When neutral antimony on the aluminum site (SbAl) in ordered Ga0.8Al0.2Sb (space group I-4m2) (50-atom supercell, elemental reference states) is calculated with PBEsol (remark: doubtful), the energy of formation is 1.6 eV.
When the neutral fluorine vacancy (VF) (4-fold site) in Fr3LuF6 (space group I4/m) (30-atom supercell, elemental reference states) is calculated with r²SCAN+D3(BJ) (remark: doubtful: it includes the strain energy of another functional's geometry), the energy of formation is 6.5 eV.
When a neutral interstitial lithium atom (Li_i) in ordered InP0.625Sb0.375 (space group Cm) (32-atom supercell, elemental reference states) is calculated with PET-MAD-S 1.6+D3(BJ) (machine-learned potential), the energy of formation is -0.6 eV.
When neutral niobium on the molybdenum site (NbMo) (site 2 of 5) in NbWMo14 (space group P4/mmm) (32-atom supercell, elemental reference states) is calculated with r²SCAN+SOC (remark: doubtful: it includes the strain energy of another functional's geometry), the energy of formation is -0.4 eV.
When the neutral lanthanum self-interstitial (La_i) in La2Pt3AuAl4 (space group P-4m2) (40-atom supercell, elemental reference states) is calculated with r²SCAN+SOC (remark: doubtful: it includes the strain energy of another functional's geometry), the energy of formation is 1.9 eV.
When a neutral Sb vacancy (site 2 of 2) in In2AsSb (space group P1) (32-atom cell, from the pure elements) is calculated with HSE06 (remark: doubtful: it includes the strain energy of another functional's geometry), the energy of formation is 2.7 eV.
We ran SOGGA on the neutral calcium vacancy (Vac_Ca) in CaVB4 (space group P6/mmm) (24-atom supercell, elemental reference states) and found that its energy of formation is 1.7 eV.
When neutral aluminum on the indium site (AlIn) (site 2 of 4) in In2Al2N3As (space group Pm) (32-atom supercell, elemental reference states) is calculated with MACE-MPA-0 (machine-learned potential), the energy of formation is -2.3 eV.
When the neutral vanadium self-interstitial in Hf3Zr3VBi2 (space group P31m) (27-atom supercell, elemental reference states) is calculated with PBEsol, the energy of formation is 2.6 eV.
We ran LDA on the neutral tin vacancy (VSn) in Pb3SnSSe3 (space group Amm2) (32-atom supercell, elemental reference states) (remark: doubtful: it includes the strain energy of another functional's geometry) and found that its energy of formation is 1.8 eV.
We ran PET-OMat-S (machine-learned potential) on neutral niobium on the tungsten site (NbW) in TiNbW2Al12 (space group Pmmm) (32-atom supercell, elemental reference states) and found that its energy of formation is -1.1 eV.
When neutral iridium on the lanthanum site (IrLa) in La3IrNi2Sn3 (space group P31m) (27-atom supercell, elemental reference states) is calculated with optB88-vdW (remark: doubtful: it includes the strain energy of another functional's geometry), the energy of formation is 3.3 eV.
When a neutral Cu vacancy (site 3 of 3) in Sr2Cu4AsSb3 (space group P-4m2) (30-atom cell, from the pure elements) is calculated with HSE06 (remark: doubtful: it includes the strain energy of another functional's geometry), the energy of formation is 0.6 eV.
When the neutral gallium vacancy (VGa) in Ti4GaGe7 (space group C2) (48-atom supercell, elemental reference states) is calculated with PBEsol, the energy of formation is 1.4 eV.
When the neutral iron self-interstitial (Fe_i) in La2Fe2GeSi (space group P4mm) (24-atom supercell, elemental reference states) is calculated with PET-OMat-S (machine-learned potential), the energy of formation is 1.9 eV.
We ran r²SCAN+D4 on the neutral gallium vacancy (VGa) (site 1 of 2) in InGa2AlAs4 (space group Pmm2) (32-atom supercell, elemental reference states) and found that its energy of formation is 3.8 eV.